| crystal | symmetry | method | volume per atom [Å³ per atom] |
|---|---|---|---|
| SrCaTe4 | P4/nbm | DFT-r2SCAN | 33.4 |